Simulation summary

[DFT (r2SCAN)] Sb at the Σ3 (111)[1-10] symmetric tilt grain boundary in bcc Mo, substituting for Mo 1.9 Å from the boundary plane, one solute atom per 0.69 nm² (remark: this method missed its lab check): solute binding energy relative to a substitutional site in bulk Mo, negative if bound = -0.71 eV